RbTi₂N₃ (P3̄m1) by DFT (r2SCAN) -> density 5.02 g/cm3, cohesive energy (E_coh) 5.41 eV per atom
CsLiMoO4 (I-4) by r2SCAN+rVV10 -> density 3.58 g/cm3, formation energy ΔE_cp relative to the most competing phases -11 meV atom⁻¹, cohesive energy (E_coh) 5.16 eV per atom